| Crystal | Space group | Theory | Remark | Result |
|---|---|---|---|---|
| lanthanum silver cadmium arsenide LaAgCdAs2 | P3m1, #156 | PET-OMAD-S (machine-learned potential) | - | Hill shear modulus 24.15 GPa; Hill Young's modulus EH 64.82 GPa; elastic modulus C11 118.0 GPa; elastic modulus C12 50.34 GPa; elastic modulus C13 44.52 GPa; elastic modulus C33 102.6 GPa |
| Pt-Rh-Li-Au compound Pt4Rh6LiAu | I4/mmm, #139 | MACE-MPA-0 (machine-learned potential) | - | Hill shear modulus 84.38 GPa; Hill Young's modulus EH 220.2 GPa; elastic modulus C11 273.5 GPa; elastic modulus C12 152.8 GPa; elastic modulus C13 148.0 GPa; elastic modulus C33 251.8 GPa |
| calcium magnesium aluminum carbide Ca2MgAl6C6 | P-31m, #162 | PBEsol | - | Hill shear modulus 106.8 GPa; Hill Young's modulus EH 252.2 GPa; maximum zone-centre vibrational frequency of the computational cell 697.0 cm-1; excess enthalpy over a mechanical mixture of P-3m1 MgAl2C2 and P-3m1 CaAl2C2 12.74 meV atom⁻¹; Poisson's ratio (Voigt–Reuss–Hill average) 0.181; polycrystalline longitudinal sound velocity 9.539 km/s |
| Eu-Ag-Ga compound EuAg3Ga | I4mm, #107 | PET-OMat-S (machine-learned potential) | doubtful: it relaxed to a cell whose proportions differ from the given one's by over 8% | Hill shear modulus 11.56 GPa; Hill Young's modulus EH 32.40 GPa; elastic modulus C11 59.99 GPa; elastic modulus C12 45.92 GPa; elastic modulus C13 56.58 GPa; elastic modulus C33 79.92 GPa |
| zirconium gallium germanide Zr6GaGe | P-6m2, #187 | PET-OMat-S (machine-learned potential) | doubtful: the cell is unstable against strain in DFT | Hill shear modulus 23.67 GPa; Hill Young's modulus EH 65.98 GPa; elastic modulus C11 126.4 GPa; elastic modulus C12 113.6 GPa; elastic modulus C13 70.59 GPa; elastic modulus C33 170.6 GPa |
| Ca2MgNBi | P4/mmm | PET-OMat-S (machine-learned potential) | - | Hill shear modulus 43.56 GPa; Hill Young's modulus EH 104.5 GPa; elastic modulus C11 110.1 GPa; elastic modulus C12 19.11 GPa; elastic modulus C13 40.95 GPa; elastic modulus C33 100.5 GPa |
| Ba-Sr-Cu-Ga compound BaSrCuGa | R3m, #160 | PET-MAD-S 1.6 (machine-learned potential) | - | Hill shear modulus 7.54 GPa; Hill Young's modulus EH 19.74 GPa; elastic modulus C11 41.02 GPa; elastic modulus C12 11.78 GPa; elastic modulus C13 6.73 GPa; elastic modulus C33 26.59 GPa |
| ordered Mg0.25Cd0.25Zn0.5Te0.75S0.25 | Cm, #8 | PET-OMAD-S (machine-learned potential) | - | Hill shear modulus 17.76 GPa; Hill Young's modulus EH 47.26 GPa; maximum zone-centre vibrational frequency of the computational cell 316.7 cm-1; excess enthalpy over a mechanical mixture of P-42m MgCdZn2S4 and P-42m MgCdZn2Te4 30.80 meV atom⁻¹; Poisson's ratio (Voigt–Reuss–Hill average) 0.330; polycrystalline longitudinal sound velocity 3.733 km/s |